Simulation summary

According to r2SCAN+rVV10, one Ar atom in glassy SiO2 of low density (at the bottleneck of one simulation cell, within a ring of 8 Si and 8 O, centered 2.36 Å from the nearest atom of the unperturbed glass, shortest contact Ar···O 2.73 Å) (remark: the glass is a bond-switching model) has a distance covered in the barrier-crossing hop of 5.2 angstrom, a maximum net host-atom displacement Δr_max for the jump of 0.4 angstrom, an energy barrier for that single jump from its higher-energy side at coarser settings of 0.52 eV and an ETS − E(deeper site) for that single hop at coarser settings of 0.87 eV. At the r2SCAN+rVV10 level, one Cl2 molecule in organosilicate glass (SiCOH) with CH3/Si = 2/3 (Si27C18O45H54 model) (at the limiting aperture of a single model cell, centered 1.57 Å from the closest atom of the undeformed glass, with a nearest contact of 2.40 Å from diffusant Cl to network H) (remark: the glass is a bond-switching model; for the intact gas, which may also react with the glass) shows a distance covered in the barrier-crossing hop of 3.7 angstrom, a maximum net host-atom displacement Δr_max for the jump of 1.7 angstrom, an energy barrier for that single jump from its higher-energy side at coarser settings of 0.08 eV and an ETS − E(deeper site) for that single hop at coarser settings of 0.58 eV.